Simulation summary

formula & symmetry & theory & atomic volume [Å³ per atom] \\
\hline
Cr$_4$Ga & No. 87 & PBEsol & 11.6 \\